{"formula": "non-crystalline SiO2 carrying 4.1 OH per nm² of surface", "case": "C atom (in a molecule with no bond to the surface; bonded to 2 H, C and S) of intact adsorbed EtSH, coverage 0.69 per nm²", "xc": "r²SCAN on r²SCAN+rVV10 geometries", "remark": "one small patch, and a learned potential made the glass; the surface is metastable, as it has a lower form", "Bader charge of C (ground state) [e]": -0.06, "Bader charge of C (with the core hole, counting its charge) [e]": -1.06, "adsorbate's gain of Bader electrons with the core hole (which overstates the charge transfer)": 0.07}
{"formula": "bare Ru(0001)", "case": "C atom (bonded to H, 2 C and Ru, and to Ru of the surface; one of 2 alike) of intact adsorbed (benzene)(1,3-cyclohexadiene)ruthenium, coverage 0.99 per nm²", "xc": "r²SCAN on r²SCAN+rVV10 geometries", "remark": "partly dissociated, with a bond stretched by over 18%; at best metastable, as a reacted form is lower", "Bader charge of C (ground state) [e]": -0.14, "Bader charge of C (with the core hole, counting its charge) [e]": -1.21, "adsorbate's gain of Bader electrons with the core hole (which overstates the charge transfer)": 0.86, "range of the initial-state C 1s shifts over the like atoms (highest less lowest) [eV]": 0.31}
{"formula": "clean amorphous InGaZnO4", "case": "C atom (bonded to 2 H and C, and to O of the surface) of intact adsorbed C2H4, coverage 0.86 per nm²", "xc": "r²SCAN on r²SCAN+rVV10 geometries", "remark": "one small patch, and a learned potential made the glass; a bond of the surface opens", "Bader charge of C (ground state) [e]": 0.62, "Bader charge of C (with the core hole, counting its charge) [e]": -0.52, "adsorbate's gain of Bader electrons with the core hole (which overstates the charge transfer)": 0.73}
{"formula": "bare Cu(111)", "case": "C atom (in C4FeO4; bonded to O and Fe, and to Cu of the surface; one of 2 alike) of reacted Fe(CO)5 (split into C4FeO4 (on Cu) and CO (on Cu)), coverage 1.14 per nm²", "xc": "r²SCAN on r²SCAN+rVV10 geometries", "remark": "other products may be lower", "Bader charge of C (ground state) [e]": 0.79, "Bader charge of C (with the core hole, counting its charge) [e]": 0.10, "adsorbate's gain of Bader electrons with the core hole (which overstates the charge transfer)": 0.94}
{"formula": "hydroxylated monoclinic HfO2(-111), with 2.3 terminal OH and 2.3 bridging OH per nm²", "case": "C atom (bonded to H, 2 C and Mg, and to Hf of the surface) of intact adsorbed MgCp2, coverage 0.76 per nm²", "xc": "r²SCAN on r²SCAN+rVV10 geometries", "remark": "partly dissociated, with a bond stretched by over 18%", "Bader charge of C (ground state) [e]": -0.29, "Bader charge of C (with the core hole, counting its charge) [e]": -1.36, "adsorbate's gain of Bader electrons with the core hole (which overstates the charge transfer)": 0.16}
{"formula": "F-terminated Si(100)-(2×1) (one F per dimer atom)", "case": "C atom (bonded to 3 H and N; one of 2 alike) of intact adsorbed HNMe2, coverage 0.85 per nm²", "xc": "r²SCAN on r²SCAN+rVV10 geometries", "Bader charge of C (ground state) [e]": 0.26, "Bader charge of C (with the core hole, counting its charge) [e]": -0.77, "adsorbate's gain of Bader electrons with the core hole (which overstates the charge transfer)": 0.16}
{"formula": "bare TiN(100)", "case": "C atom (bonded to 2 H and 2 C) of intact adsorbed Si(nPr)Cl3, coverage 0.86 per nm²", "xc": "r²SCAN on r²SCAN+rVV10 geometries", "remark": "at best metastable, as a reacted form is lower; a bond of the surface opens; the hole is probably overscreened in this small cell", "Bader charge of C (with the core hole, counting its charge) [e]": -1.10, "adsorbate's gain of Bader electrons with the core hole (which overstates the charge transfer)": 0.40}
{"formula": "clean (110) surface of molybdenum", "case": "C atom (bonded to 3 H and C) of intact adsorbed MeCHO, coverage 0.89 per nm²", "xc": "r²SCAN on r²SCAN+rVV10 geometries", "Bader charge of C (ground state) [e]": 0.05, "Bader charge of C (with the core hole, counting its charge) [e]": -1.11, "adsorbate's gain of Bader electrons with the core hole (which overstates the charge transfer)": 0.47}
{"formula": "clean C54-TiSi2(001)", "case": "C atom (bonded to 3 H and Si; one of 2 alike) of intact adsorbed SiMe2(NMe2)2, coverage 0.64 per nm²", "xc": "r²SCAN on r²SCAN+rVV10 geometries", "remark": "the thin slab distorts; the surface is metastable, as it has a lower form", "Bader charge of C (ground state) [e]": -0.78, "range of the initial-state C 1s shifts over the like atoms (highest less lowest) [eV]": 0.11}
{"formula": "Ir(111)-(2×2) with 0.25 ML of O in fcc sites", "case": "C atom (in C10H10Co2O4; bonded to H, C and Co, and to Ir of the surface) of reacted dicobalt hexacarbonyl tert-butylacetylene (split into C10H10Co2O4 (on Ir), CO (on Ir and O) and CO2 (with O from the slab, with no bond to the surface)), coverage 0.98 per nm²", "xc": "r²SCAN on r²SCAN+rVV10 geometries", "remark": "other products may be lower", "Bader charge of C (ground state) [e]": -0.29, "Bader charge of C (with the core hole, counting its charge) [e]": -1.16, "adsorbate's gain of Bader electrons with the core hole (which overstates the charge transfer)": 1.04}
{"formula": "bare CoSi2(111), ending in a Si-Co-Si trilayer", "case": "C atom (in C3H9Si; bonded to 3 H and Si; one of 3 alike) of reacted SiHMe3 (split into C3H9Si (on Co) and H (on Co and Si)), coverage 0.91 per nm²", "xc": "r²SCAN on r²SCAN+rVV10 geometries", "remark": "other products may be lower", "Bader charge of C (ground state) [e]": -0.72, "Bader charge of C (with the core hole, counting its charge) [e]": -1.40, "adsorbate's gain of Bader electrons with the core hole (which overstates the charge transfer)": 0.44}
{"formula": "4H-SiC", "sg": "P63mc, no. 186", "case": "B_C, 4H polytype, charge -1, on the C site with 4 Si at 1.89 Å, atom: C with 4 Si at 1.86 to 1.90 Å, 3.1 Å from the defect", "xc": "DFT (r2SCAN)", "Bader charge of C (ground state) [e]": -2.74, "change in the Bader charge of C (from the perfect crystal) [e]": -0.01}
{"formula": "bare, unpassivated (110) RuAl", "case": "C atom (in C11H22HfN3; bonded to 2 C and Hf, and to Al and Ru of the surface) of reacted HfCp(NMe2)3 (split into C11H22HfN3 (on Al and Ru) and H (on Ru)), coverage 1.00 per nm²", "xc": "r²SCAN on r²SCAN+rVV10 geometries", "remark": "other products may be lower", "Bader charge of C (ground state) [e]": -0.57, "Bader charge of C (with the core hole, counting its charge) [e]": -1.26, "adsorbate's gain of Bader electrons with the core hole (which overstates the charge transfer)": 0.85}
{"formula": "gaseous (di-sec-butylamino)silane (SiH3(NsBu2))", "case": "C atom (bonded to 2 H and 2 C; one of 2 alike), isolated molecule", "xc": "r²SCAN on r²SCAN+rVV10 geometries", "Bader charge of C (ground state) [e]": 0.06, "Bader charge of C (with the core hole, counting its charge) [e]": -1.04, "range of the initial-state C 1s shifts over the like atoms (highest less lowest) [eV]": 0.08}
{"formula": "amorphous Al2O3 with 7.2 OH per nm²", "case": "C atom (bonded to 3 H and S) of intact adsorbed MeSO3H, coverage 0.90 per nm²", "xc": "r²SCAN on r²SCAN+rVV10 geometries", "remark": "one small patch, and a learned potential made the glass; the surface is metastable, as it has a lower form; at best metastable, as a reacted form is lower", "Bader charge of C (ground state) [e]": -0.20, "Bader charge of C (with the core hole, counting its charge) [e]": -1.20, "adsorbate's gain of Bader electrons with the core hole (which overstates the charge transfer)": 0.10}
{"formula": "β-Si3N4 (0001) with surface densities of 6.0 nm⁻² for NH2 and 6.0 nm⁻² for NH", "case": "C atom (in C5H13O2Si; bonded to 3 H and O; 2.1 Å above the adsorbate-free surface's top heavy atom) of the adsorbed product of the step N-H* + Si(nPr)(OMe)3 → N-Si(nPr)(OMe)2* + MeOH, coverage 0.67 per nm²", "xc": "r²SCAN on r²SCAN+rVV10 geometries", "remark": "the product may have lower forms", "Bader charge of C (ground state) [e]": 0.50, "Bader charge of C (with the core hole, counting its charge) [e]": -0.59, "adsorbate's gain of Bader electrons with the core hole (which overstates the charge transfer)": 0.08}